With PBEsol (partly with r2SCAN force constants) + T-matrix and Boltzmann transport, we obtain for substitutional Zr on the Zn site in indium gallium zinc oxide (ZnInGaO4) (space group R3m) (modeled as ordered, q = +2 defects at 1E20/cm³, 300 K, single-mode relaxation-time approximation, no phonon scattering by electrons or holes) (remark: the same calculation in r2SCAN missed its lab check on dopants that give free carriers; the defect's scattering is probably a little low; the real, disordered material conducts heat much less well) a phonon mean free path (below which 50% of the heat is carried) of 200 nm.